DFT results

[HSEsol] Ti2NbAl9 in Immm, neutral nitrogen in an interstitial position (N(i)), 36-atom cell: near-Fermi-level density of states (DOS, window half-width ≈ 0.4 eV) = 0.240 states/eV per atom
[r2SCAN+rVV10] Ag3Mn3VSe8 in R-3m: near-Fermi-level density of states (DOS, window half-width ≈ 0.4 eV) = 0.377 states/eV per atom, spin polarization near the Fermi level = 90.98 %, highest spin moment of any atom = 4.039 μB
[r2SCAN] EuRu2P2 in I4/mmm (remark: doubtful: it relaxed to a cell whose proportions differ from the given one's by over 8%): near-Fermi-level density of states (DOS, window half-width ≈ 0.4 eV) = 0.947 states/eV per atom, spin polarization near the Fermi level = 67.50 %, highest spin moment of any atom = 6.845 μB
[r2SCAN] NbNiPt in Pmmn: near-Fermi-level density of states (DOS, window half-width ≈ 0.4 eV) = 0.633 states/eV per atom
[TPSS] AuNbS3 in Cmcm: near-Fermi-level density of states (DOS, window half-width ≈ 0.4 eV) = 0.083 states/eV per atom
[r2SCAN] ZrPd5As in P4/mmm, tantalum on the zirconium site (TaZr), 1 in 4: near-Fermi-level density of states (DOS, window half-width ≈ 0.4 eV) = 0.410 states/eV per atom
[HSE06] Sc5Rh2Au in Fmmm, neutral missing scandium atom (VSc) (9-fold site), 32-atom cell: near-Fermi-level density of states (DOS, window half-width ≈ 0.4 eV) = 0.625 states/eV per atom
[r2SCAN] La2RuNi3As4 in C222: near-Fermi-level density of states (DOS, window half-width ≈ 0.4 eV) = 0.546 states/eV per atom
[PBEsol] WPt12 in Im-3, neutral C interstitial, 26-atom cell: near-Fermi-level density of states (DOS, window half-width ≈ 0.4 eV) = 0.968 states/eV per atom
[TM] KRuO3 in R-3: near-Fermi-level density of states (DOS, window half-width ≈ 0.4 eV) = 0.384 states/eV per atom
[rVV10] Pt5S5Se4Te in P3m1, neutral missing selenium atom (VSe) (site 4 of 4), 45-atom cell: near-Fermi-level density of states (DOS, window half-width ≈ 0.4 eV) = 0.329 states/eV per atom
[HSE06] TiNbCAs in P-6m2: near-Fermi-level density of states (DOS, window half-width ≈ 0.4 eV) = 0.237 states/eV per atom